Formula & Method & Remark & Result \\
\hline
Te adatom on free-standing monolayer 2H-WS$_2$ & r2SCAN+rVV10+SOC & such values missed their lab check & E(+1/0) - E$_{VBM}$ -0.26 eV; donor ionization energy (+1/0) 1.98 eV; (+1/0) charge transition level relative to the vacuum level -5.99 eV; acceptor ionization energy (0/−1) 2.06 eV; E$_{CBM}$ - E(0/−1) -0.35 eV; (0/-1) charge transition level relative to the vacuum level -3.66 eV \\
formation of the CO⁺/Rh(PH$_3$)⁻ ion pair in electron collisions with free Rh(CO)(PH$_3$) molecules & ωB97M-V//ωB97X-D3(BJ) & not checked against measurements; a ground state's spin is unsure & thermodynamic threshold (T = 0 K) 15.65 eV \\